DFT results

Q: What does DFT (r2SCAN) give for Ti4Si (space group P-1)?
A: The density is 4.45 g/cm³, the energy above competing phases is 30 meV/atom, the cohesive energy is 5.08 eV/atom and the states at Fermi level is 0.59 per eV per atom.

Q: What does DFT (r2SCAN) give for AlO5ScTi (space group Pnma)?
A: The density is 3.67 g/cm³, the energy above competing phases is 41 meV/atom and the cohesive energy is 6.76 eV/atom.

Task: estimate the DFT (r2SCAN) result for Cr2MoO7 (space group Cm).
Answer: density 4.37 g/cm³, energy above competing phases 121 meV/atom, cohesive energy 5.27 eV/atom and states at Fermi level 0.18 per eV per atom

Q: What does r2SCAN+rVV10 give for Bi2S5 (space group P1)?
A: The density is 5.15 g/cm³, the energy above competing phases is 24 meV/atom and the cohesive energy is 3.23 eV/atom.

Task: estimate the DFT (r2SCAN) result for GeO4Sn (space group I41/a).
Answer: density 6.83 g/cm³ and cohesive energy 4.81 eV/atom

Q: What does DFT (r2SCAN) give for Fe5V3Zn2 (space group P4/nmm)?
A: The density is 7.33 g/cm³, the energy above competing phases is 30 meV/atom, the cohesive energy is 4.12 eV/atom and the states at Fermi level is 0.39 per eV per atom.

Q: What does r2SCAN+rVV10 give for AgAuTe (space group I4122)?
A: The density is 9.83 g/cm³, the energy above competing phases is 56 meV/atom and the cohesive energy is 3.19 eV/atom.

Q: What does r2SCAN+rVV10 give for Ba2(AsO4)F (space group C2/m)?
A: The density is 5.49 g/cm³, the energy above competing phases is 16 meV/atom and the cohesive energy is 5.35 eV/atom.

Q: What does DFT (r2SCAN) give for Mn5Fe2S8 (space group Cm)?
A: The density is 3.32 g/cm³, the energy above competing phases is 32 meV/atom and the cohesive energy is 4.17 eV/atom.

Q: What does DFT (r2SCAN) give for Al2NbO5 (space group P-1)?
A: The density is 4.40 g/cm³, the energy above competing phases is 72 meV/atom and the cohesive energy is 6.52 eV/atom.

Q: What does r2SCAN+U give for GaV3O6 (space group Ia-3)?
A: The density is 5.13 g/cm³ and the energy above competing phases is 15 meV/atom.

Task: estimate the r2SCAN+rVV10 result for BiO7RuTa (space group P21).
Answer: density 8.14 g/cm³, energy above competing phases 85 meV/atom and cohesive energy 5.53 eV/atom